{"formula": "polar orthorhombic (Pca21) Hf0.5Zr0.5O2 with Y on 6.25% of the cation sites and H on 3.12% of the anion sites", "case": "stress-free, one quasi-random Hf15Zr15Y2O62H2 cell, lowest unconstrained path found for polarization reversal in 32 formula units", "xc": "DFT (PBEsol)", "remark": "not checked against measurements", "ferroelectric switching energy barrier [meV per formula unit]": 45.5}
{"formula": "wz-AlN:Mg,Ta with 25% Mg and 12.5% Ta as percentages of all cation sites", "case": "(0001) film at -3% biaxial strain, one quasi-random Al30Mg12Ta6N48 cell, uniform polarization reversal through the layered hexagonal structure", "xc": "HSE06 on r2SCAN+rVV10 geometries", "remark": "not checked against measurements", "ferroelectric switching energy barrier [meV per formula unit]": 455.4}
{"formula": "Gd-doped polar orthorhombic HfO2 (Pca2₁) with Gd on 12.5% of cation sites and charge-compensating vacancies on 3.12% of O sites", "case": "(001) film at +2% biaxial strain, one quasi-random Hf28Gd4O62 cell, lowest unconstrained path found for polarization reversal in 32 formula units", "xc": "DFT (PBEsol)", "remark": "not checked against measurements", "ferroelectric switching energy barrier [meV per formula unit]": 34.7}
{"formula": "polar orthorhombic (Pca21) ZrO2 with Al on 6.25% of the cation sites and Ta on 6.25% of the cation sites", "case": "(001) film at -2% biaxial strain, one quasi-random Zr28Al2Ta2O64 cell, uniform polarization reversal through the tetragonal structure", "xc": "DFT (PBEsol)", "remark": "not checked against measurements", "ferroelectric switching energy barrier [meV per formula unit]": 38.5, "total energy change on polarization reversal with the dopant configuration frozen [meV per formula unit]": 2.6, "half of the polarisation reversal 2P_s along the c-axis [μC/cm²]": 56.7}
{"formula": "Mg-doped polar orthorhombic Hf0.5Zr0.5O2 (Pca2₁) with Mg on 6.25% of cation sites and charge-compensating vacancies on 3.12% of O sites", "case": "(111) film at +2% biaxial strain, one quasi-random Hf15Zr15Mg2O62 cell, uniform polarization reversal through the tetragonal structure", "xc": "r2SCAN+rVV10", "remark": "not checked against measurements; the tetragonal structure is distorted", "ferroelectric switching energy barrier [meV per formula unit]": 19.3, "total energy change on polarization reversal with the dopant configuration frozen [meV per formula unit]": -2.0, "half of the polarisation reversal 2P_s along the c-axis [μC/cm²]": 41.2, "out-of-plane spontaneous polarization [μC/cm²]": 23.4}
{"formula": "polar orthorhombic (Pca21) ZrO2 with In on 6.25% of the cation sites and compensating vacancies on 1.56% of the O sites", "case": "(111) film at +2% biaxial strain, one quasi-random Zr30In2O63 cell, uniform polarization reversal with the polar and spacer layers swapping roles", "xc": "DFT (PBEsol)", "remark": "not checked against measurements", "ferroelectric switching energy barrier [meV per formula unit]": 25.1, "total energy change on polarization reversal with the dopant configuration frozen [meV per formula unit]": 6.4, "half of the polarisation reversal 2P_s along the c-axis [μC/cm²]": 44.8}
{"formula": "polar orthorhombic (Pca21) HfO2 with Gd on 6.25% of the cation sites and compensating vacancies on 1.56% of the O sites", "case": "(001) film at -3% biaxial strain, one quasi-random Hf30Gd2O63 cell, lowest unconstrained path found for polarization reversal in 32 formula units", "xc": "DFT (r2SCAN)", "remark": "not checked against measurements; the path passes a structure below both polar states", "ferroelectric switching energy barrier [meV per formula unit]": 25.0}
{"formula": "Er-doped polar orthorhombic ZrO2 (Pca2₁) with Er on 6.25% of cation sites and charge-compensating vacancies on 1.56% of O sites", "case": "(111) film at +2% biaxial strain, one quasi-random Zr30Er2O63 cell, uniform polarization reversal through the tetragonal structure", "xc": "HSE06 on r2SCAN+rVV10 geometries", "remark": "not checked against measurements", "ferroelectric switching energy barrier [meV per formula unit]": 21.2}
{"formula": "wz-ZnO:Li,In with 16.7% Li and 16.7% In as percentages of all cation sites", "case": "stress-free, one quasi-random Zn32Li8In8O48 cell, lowest unconstrained path found for polarization reversal in 48 formula units", "xc": "DFT (PBEsol)", "remark": "not checked against measurements", "ferroelectric switching energy barrier [meV per formula unit]": 33.5}
{"formula": "Lu-doped polar orthorhombic ZrO2 (Pca2₁) with Lu on 6.25% of cation sites and charge-compensating vacancies on 1.56% of O sites", "case": "(001) film at 0% biaxial strain, one quasi-random Zr30Lu2O63 cell, uniform polarization reversal through the tetragonal structure", "xc": "HSE06 on r2SCAN+rVV10 geometries", "remark": "not checked against measurements", "ferroelectric switching energy barrier [meV per formula unit]": 31.7}
{"formula": "wz-GaN:Ca,Si with 16.7% Ca and 16.7% Si as percentages of all cation sites", "case": "(0001) film at 0% biaxial strain, one quasi-random Ga32Ca8Si8N48 cell, lowest unconstrained path found for polarization reversal in 48 formula units", "xc": "DFT (r2SCAN)", "remark": "not checked against measurements", "ferroelectric switching energy barrier [meV per formula unit]": 85.0}
{"formula": "Mg,W-codoped polar orthorhombic Hf0.5Zr0.5O2 (Pca2₁) with 6.25% Mg and 6.25% W on the cation sites", "case": "stress-free, one quasi-random Hf14Zr14Mg2W2O64 cell, lowest unconstrained path found for polarization reversal in 32 formula units", "xc": "DFT-LDA", "remark": "not checked against measurements", "ferroelectric switching energy barrier [meV per formula unit]": 36.7}
{"formula": "wurtzite AlN with Zn on 16.7% of the cation sites and Ti on 16.7% of the cation sites", "case": "(0001) film at -2% biaxial strain, one quasi-random Al32Zn8Ti8N48 cell, uniform polarization reversal through the layered hexagonal structure", "xc": "HSE06 on r2SCAN+rVV10 geometries", "remark": "not checked against measurements", "ferroelectric switching energy barrier [meV per formula unit]": 481.7}
{"formula": "Sc-doped polar orthorhombic Hf0.5Zr0.5O2 (Pca2₁) with Sc on 12.5% of cation sites and charge-compensating vacancies on 3.12% of O sites", "case": "(001) film at -2% biaxial strain, one quasi-random Hf14Zr14Sc4O62 cell, uniform polarization reversal through the tetragonal structure", "xc": "DFT-LDA", "remark": "not checked against measurements; the polar phase is strongly distorted", "ferroelectric switching energy barrier [meV per formula unit]": 18.4, "total energy change on polarization reversal with the dopant configuration frozen [meV per formula unit]": 14.6, "half of the polarisation reversal 2P_s along the c-axis [μC/cm²]": 41.0}
{"formula": "AlN (wurtzite), Y content 33.3% of cation sites", "case": "(0001) film at +2% biaxial strain, one quasi-random Al32Y16N48 cell, lowest unconstrained path found for polarization reversal in 48 formula units", "xc": "DFT (PBEsol)", "remark": "not checked against measurements", "ferroelectric switching energy barrier [meV per formula unit]": 36.4}
{"formula": "wz-AlN:Ca,Si with 16.7% Ca and 16.7% Si as percentages of all cation sites", "case": "(0001) film at -2% biaxial strain, one quasi-random Al32Ca8Si8N48 cell, lowest unconstrained path found for polarization reversal in 48 formula units", "xc": "DFT (r2SCAN)", "remark": "not checked against measurements", "ferroelectric switching energy barrier [meV per formula unit]": 63.4}
{"formula": "Hf0.5Zr0.5O2 in the polar orthorhombic Pca2_1 structure with La replacing 6.25% of the cations and O vacancies on 1.56% (compensating) and 3.12% (uncompensated) of the O sites", "case": "stress-free, one quasi-random Hf15Zr15La2O61 cell, uniform polarization reversal through the tetragonal structure", "xc": "DFT-LDA", "remark": "not checked against measurements; the tetragonal structure is distorted", "ferroelectric switching energy barrier [meV per formula unit]": 57.4, "total energy change on polarization reversal with the dopant configuration frozen [meV per formula unit]": 47.3, "half of the polarisation reversal 2P_s along the c-axis [μC/cm²]": 46.6}
{"formula": "wurtzite GaN with Dy on 4.17% of the cation sites", "case": "stress-free, one quasi-random Ga46Dy2N48 cell, uniform polarization reversal through the layered hexagonal structure", "xc": "DFT (PBEsol)", "remark": "not checked against measurements", "ferroelectric switching energy barrier [meV per formula unit]": 433.0, "total energy change on polarization reversal with the dopant configuration frozen [meV per formula unit]": 0.0, "half of the polarisation reversal 2P_s along the c-axis [μC/cm²]": 131.0}
{"formula": "wz-GaN:Ca,Ge with 12.5% Ca and 12.5% Ge as percentages of all cation sites", "case": "stress-free, one quasi-random Ga36Ca6Ge6N48 cell, uniform polarization reversal through the layered hexagonal structure", "xc": "DFT (PBEsol)", "remark": "not checked against measurements", "ferroelectric switching energy barrier [meV per formula unit]": 370.3, "total energy change on polarization reversal with the dopant configuration frozen [meV per formula unit]": -2.7, "half of the polarisation reversal 2P_s along the c-axis [μC/cm²]": 127.3}
{"formula": "Sc-doped polar orthorhombic HfO2 (Pca2₁) with Sc on 6.25% of cation sites and charge-compensating vacancies on 1.56% of O sites", "case": "(111) film at +2% biaxial strain, one quasi-random Hf30Sc2O63 cell, uniform polarization reversal through the tetragonal structure", "xc": "r2SCAN+rVV10", "remark": "not checked against measurements", "ferroelectric switching energy barrier [meV per formula unit]": 53.7, "total energy change on polarization reversal with the dopant configuration frozen [meV per formula unit]": 8.1, "half of the polarisation reversal 2P_s along the c-axis [μC/cm²]": 45.2, "out-of-plane spontaneous polarization [μC/cm²]": 25.6}
{"formula": "polar orthorhombic (Pca21) Hf0.5Zr0.5O2 with uncompensated vacancies on 3.12% of the O sites", "case": "(111) film at 0% biaxial strain, one quasi-random Hf16Zr16O62 cell, uniform polarization reversal through the tetragonal structure", "xc": "HSE06 on r2SCAN+rVV10 geometries", "remark": "not checked against measurements", "ferroelectric switching energy barrier [meV per formula unit]": 61.3}
{"formula": "La,P-codoped polar orthorhombic Hf0.5Zr0.5O2 (Pca2₁) with 6.25% La and 6.25% P on the cation sites", "case": "stress-free, one quasi-random Hf14Zr14La2P2O64 cell, uniform polarization reversal with the polar and spacer layers swapping roles", "xc": "r2SCAN+rVV10", "remark": "not checked against measurements; the polar phase is strongly distorted; a more distorted form of the stress-free polar phase is lower", "ferroelectric switching energy barrier [meV per formula unit]": 30.1, "total energy change on polarization reversal with the dopant configuration frozen [meV per formula unit]": 12.0, "half of the polarisation reversal 2P_s along the c-axis [μC/cm²]": 42.7}
{"formula": "La-doped polar orthorhombic HfO2 (Pca2₁) with La on 6.25% of cation sites and charge-compensating vacancies on 1.56% of O sites", "case": "(001) film at 0% biaxial strain, one quasi-random Hf30La2O63 cell, uniform polarization reversal with oxygen crossing the cation planes, through Pbcm", "xc": "r2SCAN+rVV10", "remark": "not checked against measurements", "ferroelectric switching energy barrier [meV per formula unit]": 155.4, "total energy change on polarization reversal with the dopant configuration frozen [meV per formula unit]": 5.8, "half of the polarisation reversal 2P_s along the c-axis [μC/cm²]": 66.5}
{"formula": "anion-doped polar o-ZrO2 with 1.56% of the anion sites occupied by C and 1.56% of the O sites vacant as charge compensation", "case": "stress-free, Zr32CO62 cell, lowest unconstrained path found for polarization reversal in 32 formula units", "xc": "DFT (r2SCAN)", "remark": "not checked against measurements; its saddle is one of uniform reversal", "ferroelectric switching energy barrier [meV per formula unit]": 16.5}
{"formula": "wurtzite AlN with Sr on 12.5% of the cation sites and Ti on 12.5% of the cation sites", "case": "stress-free, one quasi-random Al36Sr6Ti6N48 cell, uniform polarization reversal through the layered hexagonal structure", "xc": "DFT-LDA", "remark": "not checked against measurements", "ferroelectric switching energy barrier [meV per formula unit]": 171.8, "total energy change on polarization reversal with the dopant configuration frozen [meV per formula unit]": -5.7, "half of the polarisation reversal 2P_s along the c-axis [μC/cm²]": 123.7}
{"formula": "La–Ce co-doped polar o-phase Hf0.5Zr0.5O2 (Pca2_1) with La on 6.25% and Ce on 3.12% of cation sites, compensated by vacancies on 1.56% of O sites", "case": "stress-free, one quasi-random Zr15Hf14La2CeO63 cell, lowest unconstrained path found for polarization reversal in 32 formula units", "xc": "DFT (PBEsol)", "remark": "not checked against measurements", "ferroelectric switching energy barrier [meV per formula unit]": 32.6}
{"formula": "wz-AlN:Ca,Ti with 8.33% Ca and 8.33% Ti as percentages of all cation sites", "case": "(0001) film at -1% biaxial strain, one quasi-random Al40Ca4Ti4N48 cell, lowest unconstrained path found for polarization reversal in 48 formula units", "xc": "DFT (PBEsol)", "remark": "not checked against measurements", "ferroelectric switching energy barrier [meV per formula unit]": 82.7}
{"formula": "wz-AlN:Ca,Sn with 16.7% Ca and 16.7% Sn as percentages of all cation sites", "case": "stress-free, one quasi-random Al32Ca8Sn8N48 cell, uniform polarization reversal through the layered hexagonal structure", "xc": "DFT-LDA", "remark": "not checked against measurements", "ferroelectric switching energy barrier [meV per formula unit]": 207.6, "total energy change on polarization reversal with the dopant configuration frozen [meV per formula unit]": -13.6, "half of the polarisation reversal 2P_s along the c-axis [μC/cm²]": 121.4}
{"formula": "Eu-doped polar orthorhombic HfO2 (Pca2₁) with Eu on 6.25% of cation sites and charge-compensating vacancies on 1.56% of O sites", "case": "stress-free, one quasi-random Hf30Eu2O63 cell, uniform polarization reversal with the polar and spacer layers swapping roles", "xc": "r2SCAN+rVV10", "remark": "not checked against measurements; another path to the same state is lower", "ferroelectric switching energy barrier [meV per formula unit]": 91.9}
{"formula": "wz-AlN:Mg,Hf with 8.33% Mg and 8.33% Hf as percentages of all cation sites", "case": "(0001) film at -1% biaxial strain, one quasi-random Al40Mg4Hf4N48 cell, uniform polarization reversal through the layered hexagonal structure", "xc": "r2SCAN+rVV10", "remark": "not checked against measurements", "ferroelectric switching energy barrier [meV per formula unit]": 397.1, "total energy change on polarization reversal with the dopant configuration frozen [meV per formula unit]": 5.3, "half of the polarisation reversal 2P_s along the c-axis [μC/cm²]": 129.8}
{"formula": "HfO2:S in the polar Pca21 orthorhombic phase, 6.25% anion-site substitution", "case": "stress-free, Hf32O60S4 cell, uniform polarization reversal with the polar and spacer layers swapping roles", "xc": "DFT (PBEsol)", "remark": "not checked against measurements", "ferroelectric switching energy barrier [meV per formula unit]": 102.5, "total energy change on polarization reversal with the dopant configuration frozen [meV per formula unit]": 70.6, "half of the polarisation reversal 2P_s along the c-axis [μC/cm²]": 53.7}
{"formula": "Sr-doped polar orthorhombic Hf0.5Zr0.5O2 (Pca2₁) with Sr on 3.12% of cation sites and charge-compensating vacancies on 1.56% of O sites", "case": "(001) film at -1% biaxial strain, one quasi-random Zr16Hf15SrO63 cell, uniform polarization reversal through the tetragonal structure", "xc": "HSE06 on r2SCAN+rVV10 geometries", "remark": "not checked against measurements", "ferroelectric switching energy barrier [meV per formula unit]": 52.6}